Q: What does r²SCAN give for S impurity at the Σ7 (213̄0)[0001] symmetric tilt grain boundary in hexagonal close-packed Ru (one solute atom per 0.61 nm²) (remark: not checked against measurements; the host has moments that may be an artifact)?
A: The solute segregation energy at the fracture surface, lowest-energy site of both surfaces, relative to a substitutional site in bulk Ru (negative means attraction to the surface) is -5.12 eV.

Task: estimate the r²SCAN result for Ti at the coincidence interface between Ru(0001) and bcc Ta(110) (one solute atom per 0.76 nm², matched at 6:5 surface cells, rotated by 19.5°, Ta strained by 0.2% and -1.8%) (remark: not checked against measurements; an idealized interface, with no sites tried inside the Ta; the conductor would break within itself first).
Answer: ΔE_seg (free surface) for a solute moving from a bulk Ru substitutional site onto the Ru fracture surface, negative if bound -0.47 eV

Q: What does r²SCAN give for Ta at the coincidence interface of Ru(0001) with TiN(001) (one solute atom per 1.01 nm², matched at 16:11 surface cells, rotated by 4.3°, TiN strained by 3.1% and -0.2%) (remark: not checked against measurements; an idealized interface, with no sites tried inside the TiN)?
A: The ΔE_seg (free surface) for a solute moving from a bulk Ru substitutional site onto the Ru fracture surface, negative if bound is -0.53 eV.

Task: estimate the r²SCAN result for the Ru(0001)/β-Si₃N₄(0001) CSL heterointerface containing Mn (one solute atom per 1.58 nm², matched at 25:3 surface cells, rotated by 30°, Si3N4 strained by 2.6% and 2.6%) (remark: not checked against measurements; an idealized interface, with no sites tried inside the Si3N4).
Answer: ΔE_seg (free surface) for a solute moving from a bulk Ru substitutional site onto the Ru fracture surface, negative if bound -0.70 eV